Ag1 C1 F3 O3 S1 [R-3]; r2SCAN+rVV10 and r2SCAN; wavenumber of the most intense infrared band 1189 cm-1; band strength A of the most intense IR absorption 2272 km/mol; ΣI_IR 3431 km/mol; highest polar LO phonon frequency 1267 cm-1